Within r2SCAN, a slab model of the (010) surface of titanium niobium oxide TiNbO4 (t_film ≈ 10 Å, surface ∥ parent {110}_tet) is found to have a WF of 4.14 eV.